{"formula": "GaCsTe₂", "sg": "I4̄2d", "xc": "r2SCAN+rVV10", "calculated density [g/cm³]": 4.92, "cohesion energy [eV per atom]": 3.04}
{"formula": "Mn31TcN32", "sg": "I4/mmm", "xc": "r2SCAN meta-GGA", "calculated density [g/cm³]": 6.32, "cohesion energy [eV per atom]": 4.62, "electronic density of states at the Fermi level N(E_F) [per eV per atom]": 0.304}
{"formula": "Be", "sg": "P6₃/mmc", "xc": "r2SCAN+rVV10", "calculated density [g/cm³]": 1.90, "cohesion energy [eV per atom]": 3.89, "electronic density of states at the Fermi level N(E_F) [per eV per atom]": 0.056, "experiment": "density 1.85 g/cm³ (α), cohesive energy 77.5 kcal/mol (298 K)"}
{"formula": "Mg2Al2Po5", "sg": "C2", "xc": "r2SCAN meta-GGA", "calculated density [g/cm³]": 5.88, "signed distance to the hull of all other phases (positive above) [meV/atom]": 19, "cohesion energy [eV per atom]": 2.90}